Calculated properties

| crystal | theory | remark | result |
|---|---|---|---|
| substrate-free 1L-GaS with one adsorbed O atom | HSE | the same atoms are lower as another defect; such sites, shapes and spins missed their lab check | perpendicular height of the O atom above the sheet's outermost atomic plane for q = 0 0.38 Å; net Bader charge of O in the 0 charge state -1.28 e; net spin polarization N_↑ − N_↓ in the -1 charge state 1 μB; nearest-neighbour O–S distance in charge state -1 1.59 Å; perpendicular height of the O atom above the sheet's outermost atomic plane for q = -1 0.52 Å; net Bader charge of O in the -1 charge state -1.28 e |
| oxygen adatom defect on an unsupported 2H-WSe₂ monolayer with 4% in-plane biaxial tensile strain | HSE | the same atoms are lower as another defect; such sites, shapes and spins missed their lab check | perpendicular height of the O atom above the sheet's outermost atomic plane for q = 0 1.50 Å; net Bader charge of O in the 0 charge state -1.00 e; net spin polarization N_↑ − N_↓ in the -1 charge state 1 μB; nearest-neighbour O–Se distance in charge state -1 1.75 Å; perpendicular height of the O atom above the sheet's outermost atomic plane for q = -1 0.13 Å; net Bader charge of O in the -1 charge state -1.12 e |
| an adatom of O on free-standing monolayer PdSe2 (pentagonal) | HSE | such sites, shapes and spins missed their lab check | perpendicular height of the O atom above the sheet's outermost atomic plane for q = 0 0.87 Å; net Bader charge of O in the 0 charge state -1.03 e; net spin polarization N_↑ − N_↓ in the -1 charge state 1 μB; nearest-neighbour O–Se distance in charge state -1 1.64 Å; perpendicular height of the O atom above the sheet's outermost atomic plane for q = -1 1.48 Å; net Bader charge of O in the -1 charge state -1.02 e |